r2SCAN+U predicts that a (100)-oriented surface of BNa2O5U [Cmcm] (Na (out of NaO) termination above O (out of NaO) and UO3B, from the bulk band edges) has an ionization energy of 2.08 eV. r2SCAN with HSE06 band edges predicts that the point defect As_Si in K6O7Si2 [P2_1/c] has a FWHM at 300 K of the luminescence from hole capture by a centre of charge -1 of 0.72 eV. DFT-r2SCAN predicts that Hf_La–N_O in A-type lanthanum oxide has a (+3/0) defect level above the top of the valence band of 1.32 eV. DFT-r2SCAN gives the (001) surface of Al2AsP [P-4m2] (ending in half a plane of Al over P, from the bulk band edges) an ionization energy of 5.66 eV.